At the r2SCAN meta-GGA level, Ni on Y's site in cubic Y2O3 (space group Ia-3) (in its lowest form at each charge) (remark: not checked against measurements) shows a relaxation volume ΔV_rel of the 0 charge state of -13.5 Å3. At the HSE06-D3(BJ)//r²SCAN+rVV10 level, the reaction O-SiMe2(NMe2)* + H2O2 → O-SiMe2(OOH)* + HNMe2 (co-reactant's ligand exchange; following O-H* + SiMe2(NMe2)2 → O-SiMe2(NMe2)* + HNMe2; the grafted Si is bonded to one O of the surface) on α-cristobalite SiO₂(101) with 4.9 single Si-OH groups per nm² (1.63 nm² supercell) (remark: r2SCAN+rVV10 missed its lab check on barriers; a higher saddle may lie on the way; a lower path may exist) shows an Ea from the adsorbed state of 1.02 eV, a transition-state energy relative to the separated reactants of 0.29 eV, an Eb,rev referenced to the adsorbed products of 1.57 eV and an overall energy barrier including desorption (largest rise from any state to a later one) of 1.02 eV.